Calculated properties

With PBEsol, we obtain for AuBaPSr in F-43m, no. 216 a hole effective mass (harmonic mean over directions) of 0.222 mₑ, a modulus of rigidity (Hill average) of 26.04 GPa, an aggregate Young's modulus Y (VRH) of 65.96 GPa, a C11 of 94.65 GPa and a C12 of 23.28 GPa.